First-principles data

compound	space group	theory	remark	hole effective mass (harmonic mean over directions) [m₀]
SnGeO4	Pc	r²SCAN+D3(BJ)-ATM	doubtful	3.576